Simulation summary

DFT-PBEsol run on Lu2GaAlO6 [R3], on the lattice of In2GaAlO6 finished: mean nearest-neighbour distance = 1.975 Å, average Lu-site bond length (6 nearest neighbors) = 2.181 Å
r2SCAN+D3(BJ) run on TaPI [No. 187], shear strain of +4.5% between the [112̄0] and [11̄00] directions finished: mean nearest-neighbour distance = 2.607 Å, shortest bond length from Ta to its first coordination sphere = 2.415 Å, distance from Ta to its farthest first-shell neighbor = 2.832 Å
DFT-PBE run on Ta₂WGe₆ [No. 21], in the unit cell of V₂WGe₆ finished: mean nearest-neighbour distance = 2.611 Å, average Ta-site bond length (10 nearest neighbors) = 2.734 Å
DFT-PBE run on NbTa [Cmmm], on the lattice of NbW finished: mean nearest-neighbour distance = 2.797 Å, average Ta-site bond length (8 nearest neighbors) = 2.803 Å
DFT-PBEsol run on HfAu [No. 221], in the unit cell of HfCu finished: mean nearest-neighbour distance = 2.771 Å, average Au-site bond length (8 nearest neighbors) = 2.771 Å
DFT-PBEsol run on Ge₂N₂O [No. 36], +3% [010] uniaxial strain, lateral dimensions fixed finished: mean nearest-neighbour distance = 1.806 Å, shortest bond length from N to its first coordination sphere = 1.840 Å, distance from N to its farthest first-shell neighbor = 1.858 Å
DFT-PBE run on MnCo₂Ni [No. 51], +2% [010] uniaxial strain, lateral dimensions fixed finished: mean nearest-neighbour distance = 2.482 Å, shortest bond length from Mn to its first coordination sphere = 2.474 Å, distance from Mn to its farthest first-shell neighbor = 2.532 Å
DFT-PBE run on Sc₂InHf₂N₅ [No. 166], +2% [112̄0] uniaxial strain, lateral dimensions fixed finished: mean nearest-neighbour distance = 2.275 Å, shortest bond length from Sc to its first coordination sphere = 2.268 Å, distance from Sc to its farthest first-shell neighbor = 2.300 Å
DFT-PBE run on TiVO₄ [No. 119], shear strain of +4.5% between the [110] and [001] directions finished: mean nearest-neighbour distance = 1.906 Å, shortest bond length from Ti to its first coordination sphere = 1.925 Å, distance from Ti to its farthest first-shell neighbor = 2.024 Å
DFT-PBE run on InS, sheet, -0.75% uniaxial strain in its plane, at right angles to a shortest lattice vector finished: mean nearest-neighbour distance = 2.546 Å, thickness t measured between outermost atomic centres = 5.194 Å, shortest bond length from S to its first coordination sphere = 2.546 Å, distance from S to its farthest first-shell neighbor = 2.550 Å, resulting in-plane strain in the transverse direction = 0.221 %
DFT-PBEsol run on VNF [No. 65], in the unit cell of NbNF finished: mean nearest-neighbour distance = 2.013 Å, average V-site bond length (6 nearest neighbors) = 2.078 Å
DFT-PBEsol run on Zn₆SeS₂Te₃ [No. 157], (0001) in-plane biaxial strain of +1.6%, no out-of-plane cell relaxation finished: mean nearest-neighbour distance = 2.441 Å, shortest bond length from Zn to its first coordination sphere = 2.332 Å, distance from Zn to its farthest first-shell neighbor = 2.645 Å